{"compound": "a-InGaZnO4", "system": "Zn atom (bonded to 5 O at 1.93 to 2.38 Å), pristine structure from quench run 7", "method": "r²SCAN with semicore states", "remark": "such values missed their lab check; a learned potential made the glass", "C_Q (e²qQ/h) of ⁶⁷Zn [MHz]": 22.1}
{"compound": "gas-phase reaction Ti(vinyl)(NMe2)3 → TiH(NMe2)3 + C2H2", "method": "transition-state theory on ωB97M-V//PBE0-D3(BJ)", "remark": "not checked against measurements", "log10 k∞ (s⁻¹) at 200 °C": -9.8, "log10 k∞ (s⁻¹) at 300 °C": -5.8, "log10 k∞ (s⁻¹) at 400 °C": -2.9}
{"compound": "hydroxylated anatase TiO2(001), with 4.7 terminal OH per nm²", "system": "Cl atom (in ClMoO2; bonded to Mo) of the adsorbed product of the step O-H* + MoO2Cl2 → O-MoO2Cl* + HCl, coverage 0.78 per nm²", "method": "PBEsol ΔSCF on r²SCAN+rVV10 geometries", "remark": "not checked against measurements; the real surface's full reconstruction is left out; the product may have lower forms", "Cl 2p3/2 core-level shift with respect to Mo-bound Cl in gaseous MoO2Cl2 [eV]": -1.89}
{"compound": "adsorbed CHCHCCH on Ni–Si-terminated NiSi(010) (lattice constants ordered b < a < c)", "method": "r²SCAN+rVV10//rev-vdW-DF2", "remark": "the same calculation in rev-vdW-DF2 missed its lab check", "formation energy referenced to gas-phase CH4 and H2 [eV]": 4.30}
{"compound": "cubic GaAs", "system": "N_As-V_As, ground-state configuration in each charge state", "method": "DD-r²SCAN", "lowest diagonal component of the elastic dipole tensor in its principal axes, for charge state +1 and a Fermi level at the valence band edge (positive if it swells the crystal) [eV]": -24.9, "middle eigenvalue of the elastic dipole tensor, charge state +1, E_F at the valence band maximum (positive for lattice expansion) [eV]": -14.9, "most positive principal value of the elastic dipole tensor for charge state +1, Fermi level pinned at the VBM (positive for an expansive defect) [eV]": -9.7}
{"compound": "the transition state of the gas-phase oxygen transfer MoOCl4 + CO → MoCl4 + CO2", "system": "triplet path", "method": "ωB97X-D3(BJ)", "Mo-O distance (breaking bond) [Å]": 1.80, "MBO(Mo–O) for the breaking bond": 1.20, "C-O distance (forming bond) [Å]": 1.91, "BO_Mayer(C–O) of the forming bond": 0.37}
{"compound": "(CH3)2NNH2 adsorbed on Ru(0001)", "method": "rev-vdW-DF2", "remark": "this method missed its lab check on binding energies", "free energy of adsorption with harmonic vibrational contributions at 200 °C and 10 Pa [eV]": -0.43, "free energy of adsorption with harmonic vibrational contributions at 300 °C and 10 Pa [eV]": -0.16, "free energy of adsorption with harmonic vibrational contributions at 400 °C and 10 Pa [eV]": 0.11}
{"compound": "hydroxylated monoclinic HfO2(-111), with 2.3 terminal OH and 2.3 bridging OH per nm²", "system": "surface O atom (bonded to 3 Hf, and to Hf of the adsorbate; 0.9 Å below the adsorbate-free surface's top heavy atom) beside the adsorbed product of the step O-H* + O-HfBr3* → (O)2HfBr2* + HBr (earlier: HfBr4 binds at O-H and loses Br as HBr), coverage 0.76 per nm²", "method": "PBEsol ΔSCF on r²SCAN+rVV10 geometries", "remark": "its lab check passed, but had no case like this; the product may have lower forms", "E_B(O 1s) (adsorbate-free surface E_vac = 0, calibrated to one experimental line) [eV]": 535.51, "O 1s CLS relative to the substrate component [eV]": 0.16}
{"compound": "N2H4 adsorbed on silicon (100)-(2×1) terminated with one Cl per dimer atom", "system": "molecular adsorption, coverage 0.85 nm⁻²", "method": "ωB97M-V//r²SCAN+rVV10", "remark": "not checked against measurements", "binding energy to the surface (negative if bound) [eV]": -0.40}
{"compound": "gas-phase dissociation Si(iPr)F2⁺ → Si(iPr)F + F⁺", "method": "ωB97M-V//ωB97X-D3(BJ)", "remark": "not checked against measurements", "ΔE_diss(0 K) [eV]": 15.23}
{"compound": "amorphous SiBCN with 8 at.% H (Si28B24N54C8H10 model)", "system": "one NH3 molecule, guest in the most stable position of one cell, its centre 2.24 Å from the nearest atom of the empty glass, nearest guest–host pair N–Si at 2.05 Å", "method": "rev-vdW-DF2 on r²SCAN+rVV10 geometries", "remark": "not checked against measurements; the glass is a bond-switching model; for the intact gas, which may also react with the glass", "energy of solution from the gas phase (negative if energetically favourable) [eV]": -1.32}
{"compound": "gas-phase dissociative electron attachment e⁻ + SiH3(CH2Ph) → SiH3 + CH2Ph⁻", "method": "r²SCAN-D4//ωB97X-D3(BJ)", "remark": "not checked against measurements", "minimum energy thermochemically required for the reaction at 0 K [eV]": 2.06}
{"compound": "alpha-Al2O3", "space_group": "R-3c", "system": "C on Al's site next to C on O's site, charge -3, C1 symmetry, local vibrational mode: the only one, mainly a stretch of C-C", "method": "PBEsol at r²SCAN's lattice", "remark": "its lab check passed, but had no case like this", "harmonic frequency [1/cm]": 1856}
{"compound": "c-In2O3", "system": "Nb_In center, In site with C2 symmetry, charge state +2, free-carrier scattering neglected, defect concentration 1 × 10²⁰ cm⁻³", "method": "r²SCAN + T-matrix and Boltzmann transport", "remark": "this method missed its lab check on dopants that give free carriers; the defect's scattering is probably a little low", "relative lowering of the 300 K lattice thermal conductivity [%]": 8.1, "excess thermal resistivity at 300 K [m K/kW]": 6.6}
{"compound": "model 2 of the SiO2/Si(001) interface", "system": "O atom (bonded to 2 Si at 1.61 to 1.62 Å with an angle of 133°; 2.2 Å from the defect's centre; 5.2 Å into the amorphous SiO2 from the interface) at an O vacancy (charge 0; 3.9 Å into the amorphous SiO2 from the interface) in a stack", "method": "HSE06 ΔSCF", "remark": "atoms' shifts narrowly missed their lab check; one small model of the interface", "XPS binding-energy shift of O 1s from the same atom's defect-free value [eV]": -0.14}
{"compound": "Mo(110)-(2×1)-O (θ = 1/2, 3-fold hollow sites)", "system": "Cl atom (in BCl2; bonded to B) of reacted BCl3 (split into BCl2 (on Mo and O) and Cl (on Mo)), at a coverage of 0.89/nm²", "method": "r²SCAN ΔSCF on r²SCAN+rVV10 geometries", "remark": "not checked against measurements; other products may be lower", "Cl 2p3/2 CLS vs. B-bonded Cl in gas-phase BCl3 (WF of the adsorbate-free surface added) [eV]": -1.43, "ΔBE_initial(Cl 2p3/2) vs. Cl bonded to B in BCl3(g), with Φ of the adsorbate-free surface added [eV]": 0.31, "Cl 2p3/2 final-state shift (screening part only) vs. B-bonded Cl in BCl3(g), after adding the adsorbate-free surface work function [eV]": -1.74}
{"compound": "aqueous conversion of [Ru(C4H3O6)(H2O)3] (octahedral, doublet, ligand bound by 1 alcohol O and 2 carboxyl O, protonated at alcohol O) to [Ru(C4H4O6)(OH)(H2O)3] (octahedral, doublet, ligand bound by 1 alcohol O and 1 carboxyl O, protonated at alcohol O and carboxyl O)", "system": "balanced by liquid water; ligand, in any protonation state: L-tartrate", "method": "PBE0-D3(BJ)/SMD//B3LYP-D4 with no outer waters", "remark": "not checked against measurements", "standard Gibbs energy change at 25 °C [kJ mol⁻¹]": 26.1}
{"compound": "SiH2I2 on β-Si3N4(0001) with 6.0 F and 6.0 NH per nm²", "system": "molecular adsorption, coverage 0.67 nm⁻²", "method": "r²SCAN+rVV10", "remark": "not checked against measurements", "binding energy to the surface (negative if bound) [eV]": -0.48}
{"compound": "wz-AlN with a cation-site Sc concentration of 8.33%", "system": "(0001) film, -3% biaxial strain, one Al44Sc4N48 SQS, single-domain", "method": "GGA-PBEsol", "remark": "not checked against measurements", "piezoelectric strain coefficient d33,f of a clamped thin film, normal to the film plane [pm/V]": 2.96}
{"compound": "initially clean NiAl(110) after adsorption of 1.1 N atoms per nm²", "system": "surface unit cell of 0.92 nm²", "method": "r²SCAN+rVV10", "remark": "from a provisional projection", "mean N-Al ICOHP (added N bonded to 3 Al and 2 Ni) [eV]": -4.65, "mean N-Al bond order ICOBI (added N bonded to 3 Al and 2 Ni)": 0.56, "mean N-Ni ICOHP (added N bonded to 3 Al and 2 Ni) [eV]": -2.50, "mean N-Ni bond order ICOBI (added N bonded to 3 Al and 2 Ni)": 0.31}
{"compound": "gaseous Pb(OH)", "system": "name: hydroxolead", "method": "binary-encounter-Bethe (BEB) theory on Hartree-Fock orbitals with an ωB97M-V threshold", "remark": "not checked against measurements; too low, as an outer core shell is left out", "total electron impact ionisation cross-section at 50 eV [Å²]": 6.05, "total electron impact ionisation cross-section at 70 eV [Å²]": 6.10, "total electron impact ionisation cross-section at 100 eV [Å²]": 5.74, "total electron impact ionisation cross-section at 200 eV [Å²]": 4.39, "total electron impact ionisation cross-section at 500 eV [Å²]": 2.52, "total electron impact ionisation cross-section at 1000 eV [Å²]": 1.52}
{"compound": "alpha-quartz SiO2", "system": "Nb_Si center, charge 0, spin 1/2, about C2 symmetry, nucleus: Si with 4 O at 1.60 to 1.62 Å, 3.22 Å from the atom with the most spin, mean of 2 alike", "method": "PBEsol on HSE06 geometries", "remark": "the isotropic part lacks core polarization", "isotropic part of the ²⁹Si hyperfine tensor [MHz]": -14.2, "²⁹Si anisotropic HFCC A_aniso (A∥ = A_iso + 2A_aniso) [MHz]": -1.10}
{"compound": "gas-phase dissociative ionization e⁻ + HfCp2H → HfCp2 + H⁺ + 2 e⁻", "method": "PBE0-D3(BJ)//ωB97X-D3(BJ)", "remark": "not checked against measurements; a ground state's spin is unsure", "minimum energy thermochemically required for the reaction at 0 K [eV]": 16.86}
{"compound": "S substituting for Mo at the coincidence interface of tetragonal MoSi2(110) with bcc Ta(110)", "system": "A = 1.06 nm² per solute, coincidence lattice of 3:7 surface meshes, azimuthal rotation 24.7°, Ta strained by 1.4% and -3.1%", "method": "RPBE", "remark": "the same calculation in r2SCAN missed its lab check; an idealized interface, with no sites tried inside the Ta; the conductor would break within itself first", "effect of solute on work of separation, per solute atom, Rice-Wang (positive = cohesion-enhancing, negative = embrittling), Ta-side fracture surface carrying the solute [eV]": -4.56}
{"compound": "AlRh", "space_group": "Pm-3m", "system": "free-standing (100) slab, 0.74 nm thick,, 5 atomic layers, symmetric Al termination", "method": "RPBE on rescaled r²SCAN geometries", "remark": "functionals differ widely on its moments", "largest local magnetic moment on any atom [Bohr magnetons]": 0.07, "algebraically smallest magnetic moment on any atom (largest moment defined as positive) [Bohr magnetons]": -0.07, "signed sum of atomic magnetic moments in the 5-atom cell [Bohr magnetons]": 0.00}
{"compound": "SiC (polytype 3C, space group F-43m, dopant Sb, Si-site dopant occupancy 3.7%, concentration 1.8×10²¹ cm⁻³)", "system": "periodically doped with neutral impurities, r2SCAN cell parameters from before doping, excluding SOC", "method": "TASK on r²SCAN geometries", "remark": "not checked against measurements", "Fermi energy measured from the bottom of the conduction band for rigid filling of the undoped host bands with as many electrons [eV]": 0.761, "electronic density of states at E_F from the undoped band structure, rigidly filled with the same number of conduction electrons [per eV per cm³]": 4e+21}
{"compound": "an isolated pair of neutral K and Y atoms", "system": "lowest electronic state found, relative to the separate atoms", "method": "scalar-relativistic PBE0", "remark": "not checked against measurements", "two-body interaction energy at 2 Å separation [eV]": 4.287, "two-body interaction energy at 2.2 Å separation [eV]": 2.231, "two-body interaction energy at 2.4 Å separation [eV]": 1.166, "two-body interaction energy at 2.6 Å separation [eV]": 0.562, "two-body interaction energy at 2.8 Å separation [eV]": 0.198, "two-body interaction energy at 3 Å separation [eV]": -0.012}
{"compound": "Pca2₁ Hf0.5Zr0.5O2 with 6.25% Si on the cation sites", "system": "(111) thin film, in-plane biaxial strain -2%, one Hf15Zr15Si2O64 quasirandom supercell, homogeneous ferroelectric switching along the polar/spacer layer-exchange path", "method": "HSE06 on r²SCAN+rVV10 geometries", "calculated bandgap energy (at the transition state) [eV]": 5.89}
{"compound": "amorphous In-Ga-Zn oxide (In:Ga:Zn = 1:3:6)", "system": "O atom (bonded to 1 Ga and 3 Zn; 3.90 Å from the defect) at an O vacancy (charge +2; the missing O was bonded to 1 In and 2 Zn; nearest metals In at 2.1 Å, Zn at 2.3 Å, Zn at 3.0 Å, Ga at 3.3 Å and Zn at 3.4 Å)", "method": "LAK on r²SCAN geometries", "remark": "such values missed their lab check; a learned potential made the glass", "nuclear quadrupole coupling constant C_Q of ¹⁷O [MHz]": -3.30}
{"compound": "Sb-substituted SiGe (F-43m, Ge-site dopant fraction 6.25%, dopant concentration 1.5×10²¹ cm⁻³)", "system": "ordered alloy, neutral dopants in a periodic supercell, undoped r2SCAN lattice parameters, without SOC", "method": "r²SCAN", "remark": "not checked against measurements; the sampled k-points may miss some valleys", "ε_F − ε_c [eV]": 0.358}
{"compound": "hydrogenated amorphous silicon carbide (SiC:H) with 42% H (modelled as Si40C44H60)", "system": "one He atom, at one cell's lowest site, centred 2.42 Å from the nearest atom of the undisturbed glass, closest contact He to H 2.44 Å", "method": "rev-vdW-DF2 on r²SCAN+rVV10 geometries", "remark": "not checked against measurements; the glass is a bond-switching model", "energy of solution from the gas phase (negative if energetically favourable) [eV]": -0.02}
{"compound": "wurtzite AlN", "system": "N_Al center, charge -1, spin 1/2, about Cs symmetry, nucleus: N with 1 N at 1.45 Å and 3 Al at 1.92 to 2.06 Å, 1.45 Å from the atom with the most spin, mean of 2 alike", "method": "DD-PBE0 on HSE06 geometries", "isotropic part of the nitrogen-14 hyperfine tensor [MHz]": 1.22, "b(¹⁴N) in A∥ = a + 2b [MHz]": 5.96, "¹⁴N quadrupole coupling constant e²qQ/h [MHz]": 4.53, "local spin population from Voronoi analysis [electrons]": 0.105}